Simulation summary

At the DFT-PBEsol level, a hexagonal ClHOSr(11-20) slab (P63mc, hexagonal) (d_slab = 4.1 Å) shows an E_surf of 0.5 J m⁻².
At the TASK level, the point defect Nb_Ti in tetragonal RhTi2 (I4/mmm, tetragonal) (doped with 10% niobium) shows a DOS within ~0.4 eV of EF of 0.521 states/eV per atom.